First-principles data

Crystal, Symmetry, System, Theory, Frequency at which the normalised accumulated lattice thermal conductivity for 100 nm crystallites reaches 50% [cm⁻¹], Frequency at which the normalised accumulated lattice thermal conductivity for 100 nm crystallites reaches 90% [cm⁻¹]
Cu2Ca4BaN4, P4/ncc, at T = 300 K, r²SCAN, 77, 200
VPtO4, I4_1md, at T = 600 K, r²SCAN, 100, 222
alpha-SrGeP2O8, -, at T = 600 K, r²SCAN, 81, 453
CrAlMgS4, Imma, at T = 300 K, r²SCAN, 97, 256
NiNaH3, Pm-3m, at T = 300 K, r²SCAN, 160, 236
ZnMnTe2, R3m, at 300 K, r2SCAN+rVV10, 44, 89
MnSe2O6, P2_1/c, at T = 600 K, r2SCAN+U, 70, 215
RuNiCaO6, C2, at T = 300 K, r2SCAN+U, 81, 189